Calculated properties

At the r²SCAN+rVV10 with HSE06 band edges level, Pt₃Sn(111) deposited on LiYF₄(101) shows an n-type Schottky barrier height of 4.56 eV.
At the r²SCAN+rVV10 with HSE06 band edges level, NbSi₂(0001) [P6₂22] on a CaO(100) [Fm3̄m] substrate (remark: this method failed a lab check: a barrier's change between two metals on one substrate) shows an n-type Schottky barrier height of 1.49 eV and a p-type Schottky barrier height of 3.83 eV.
According to r²SCAN+rVV10 with HSE06 band edges, NbB(010) [Cmcm] on a BN(100) [F4̄3m] substrate (remark: this method failed a lab check: a barrier's change between two metals on one substrate) has an n-type Schottky barrier height of 2.56 eV and a p-type Schottky barrier height of 3.23 eV.
At the r²SCAN+rVV10 with HSE06 band edges level, P63/mmc Cr2AlC(10-10) on F-43m AlSb(110) (remark: this method failed a lab check: a barrier's change between two metals on one substrate) shows an n-type Schottky barrier height of 0.915 eV and a p-type Schottky barrier height of 0.639 eV.
According to r²SCAN+rVV10 with HSE06 band edges, Pd₁₃Te₃(100) [Fd3̄m] on a KCl(100) [Fm3̄m] substrate (remark: this method failed a lab check: a barrier's change between two metals on one substrate) has an n-type Schottky barrier height of 2.45 eV and a p-type Schottky barrier height of 4.15 eV.
At the r²SCAN+rVV10 with HSE06 band edges level, WSi₂N₄ monolayer on an Y(0001) electrode (remark: the sheet didn't stay whole; this method failed a lab check: a barrier's change between two contacts, against spectra) shows an n-type Schottky barrier height of 1.10 eV and a p-type Schottky barrier height of 1.60 eV.
According to r²SCAN+rVV10 with HSE06 band edges, Fd-3m Ti2C(111) on P63mc AlN(0001)A (remark: this method failed a lab check: a barrier's change between two metals on one substrate) has an n-type Schottky barrier height of 2.76 eV and a p-type Schottky barrier height of 2.89 eV.
According to r²SCAN+rVV10 with HSE06 band edges, W₂B(001) [I4/mcm] on a SrTiO₃(100) [Pm3̄m] substrate (remark: this method failed a lab check: a barrier's change between two metals on one substrate) has an n-type Schottky barrier height of 0.823 eV and a p-type Schottky barrier height of 2.51 eV.